Calculated properties

Au at the bcc Mo Σ19 (116)[1-10] symmetric tilt boundary, one solute atom per 0.61 nm² by RPBE (remark: only its sign in r2SCAN was checked against measurements) → Rice-Wang change in the work of separation per solute atom (negative if embrittling) (solute at its most stable site on either fracture surface) -1.30 eV
HfO2/SiO2 on Si(110), O atom (bonded to 3 Hf at 2.01 to 2.07 Å; 2.4 Å from the defect's centre; 1.2 Å into the amorphous HfO2 from the SiO2/HfO2 interface nearest the channel's lower face) at interstitial H (charge -1; 0.3 Å into the amorphous HfO2 from the SiO2/HfO2 interface nearest the channel's lower face) in a stack by r2SCAN ΔSCF on HSE06 geometries (remark: atoms' shifts narrowly missed their lab check; one small model of the interface; includes this model's interface dipole) → core-level O 1s binding-energy shift (relative to the mean line inside the amorphous SiO2 on the channel's upper face without the defect) -1.98 eV
amorphous indium zinc oxide with an atomic In:Zn ratio of 1:2, O atom (bonded to 2 In and 2 Zn at 2.01 to 2.23 Å), defect-free, quenched sample 4 by HSE06 on r2SCAN geometries (remark: such values missed their lab check; a learned potential made the glass) → quadrupole coupling C_Q of ¹⁷O -2.50 MHz
regular Si-Si bond with added S near the interface of SiO2 on Si0.75Ge0.25(001) strained to Si, 1.6 Å into the Si0.75Ge0.25 from interface 1 by HSE (remark: one site in one model) → net spin moment (charge state 0) 0.00 μB, length of the S atom's shortest bond, to Si (charge state 0) 2.119 Å, intrinsic atomic orbital (IAO) charge of the S atom (charge state 0) -0.44 e
corundum (aluminium oxide), La–Ge defect pair (LaAl–GeAl), charge +2, spin 1/2, about C1 symmetry, nucleus: O with 4 Al at 1.84 to 1.98 Å, 2.74 Å from the atom with the most spin by DD-PBE0 on HSE06 geometries → isotropic ¹⁷O hyperfine coupling a -4.57 MHz, axial ¹⁷O hyperfine coupling b (A∥ = a + 2b) -4.49 MHz, quadrupole coupling eQVzz/h of ¹⁷O 2.26 MHz, net spin on the atom (in its Voronoi cell) 0.023 electrons
SiO2 on GaN(1-100), Ga atom (bonded to 1 H at 1.54 Å and 3 N at 1.96 to 2.01 Å; bonded to the added H; 0.7 Å into the GaN from the interface) at an N vacancy with added 2 H (charge +1; 0.3 Å into the amorphous SiO2 from the interface) in a stack by r2SCAN ΔSCF on HSE06 geometries (remark: atoms' shifts narrowly missed their lab check; one small model of the interface; atoms move off their sites; a lower structure may be missing) → core-level Ga 2p binding-energy shift (relative to the mean line inside the GaN without the defect) 0.28 eV
hafnium zirconate [Pc], W–La defect pair (WHf–LaZr), polar orthorhombic phase, Hf and Zr in alternate (001) planes, charge -3, spin 1, about C1 symmetry, nucleus: O with 2 Zr at 2.00 to 2.10 Å and 1 W at 2.07 Å, 2.07 Å from the atom with the most spin by PBEsol on HSE06 geometries → isotropic ¹⁷O hyperfine coupling a -3.21 MHz, axial ¹⁷O hyperfine coupling b (A∥ = a + 2b) 2.55 MHz, net spin on the atom (in its Voronoi cell) 0.080 electrons
hafnon (hafnium orthosilicate), Y–F defect pair (YHf–FO), charge +1, spin 1/2, about Cs symmetry, nucleus: O with 1 Si at 1.60 Å and 2 Hf at 2.14 to 2.30 Å, 2.66 Å from the atom with the most spin, mean of 2 alike by PBEsol on HSE06 geometries → isotropic ¹⁷O hyperfine coupling a -1.53 MHz, axial ¹⁷O hyperfine coupling b (A∥ = a + 2b) -9.20 MHz, net spin on the atom (in its Voronoi cell) 0.058 electrons
HCOOH* → COOH* + H* on Cp-precovered Ru(10-15) (1.8 Cp/nm²), 1.69 nm² cell by rev-vdW-DF2 (remark: this method missed its lab check on clean surfaces' barriers; no saddle, as the path falls straight to the products) → energy of the proposed path's top above the adsorbed reactant 0.02 eV, energy of the proposed path's top above the separately adsorbed products 0.86 eV
CH4(ads) on (Co,Si)-terminated CoSi(100) with CH3(ads) already present at 6.8 nm⁻², 1.17 nm² cell by rev-vdW-DF2 → net Bader charge on the adsorbate -0.01 e, work function change on adsorption -0.04 eV, highest harmonic wavenumber of the adsorbate 3054 cm-1
Si–O bond rupture in SiF3-OH on reaction with H3PO4 in aqueous medium, 3 further explicit waters, etchant at 1 mol/L, associative path by PBE0-D3(BJ)/SMD//B3LYP-D4 (remark: this method missed its lab check; the change with temperature is unreliable; rough, as its top isn't a saddle) → log10 of the Eyring rate per bond in s⁻¹ (80 °C, 1 mol/L of etchant) 5.3, log10 of the Eyring rate per bond in s⁻¹ (160 °C, 1 mol/L of etchant) 5.0
copper [Fm-3m], pair of substitutional Ta and F atoms on the Cu sublattice, 108-site supercell, 4.44 Å apart, on lattice sites 4.37 Å apart, sharing 1 host neighbour by r²SCAN → change in the relaxation volume on pairing 0.0 Å³, largest displacement of a host atom 0.07 Å, Bader charge of Ta 1.17 e, shortest Ta-Cu distance 2.57 Å, displacement of Ta off the lattice site 0.01 Å, Bader charge of F -0.75 e
cubic yttrium(III) oxide [Ia-3], Zr–Al defect pair (ZrY–AlY), charge +1, C1 symmetry, local vibrational mode: the highest of 2 found about its light atoms, mainly a stretch of O-Al by r²SCAN (remark: its lab check passed, but had no case like this; the structure may be metastable in r2SCAN) → harmonic wavenumber 679 cm-1
wurtzite GaN [P63mc], W on Ga's site, charge +1, spin 1, about C3v symmetry, nucleus: N with 3 Ga at 1.98 Å and 1 W at 2.03 Å, 2.03 Å from the atom with the most spin by r2SCAN on HSE06 geometries → quadrupole coupling eQVzz/h of ¹⁴N -0.25 MHz, net spin on the atom (in its Voronoi cell) 0.089 electrons
magnesium and zirconium co-doped zinc blende Al0.75Sc0.25N, 4.17 at.% Mg and 4.17 at.% Zr on the cation sublattice, stress-free, one quasi-random Al32Sc12Zr2Mg2N48 cell by r2SCAN+rVV10 → effective coordination number of Zr 4.0, mean bond length of Zr 2.064 Å, effective coordination number of N 3.8, mean bond length of N 1.947 Å
a shorted capacitor of polar (Pca21) Hf0.5Zr0.5O2 (001) between Si-ended CoSi2(001) electrodes, 8 cation planes thick, ordered alloy, fluorite-type CoSi2 strained to fit the film, abrupt single-domain model, polarization counted from cubic fluorite, with 1/2 O removed and 1/2 F added for each outermost cation at its top interface, polarized toward the top interface by PBEsol on r2SCAN+rVV10 geometries (remark: not checked against measurements; the electrode is strained by up to 5.1%) → shift of the top interface's electron barrier from the stoichiometric interface's 0.30 eV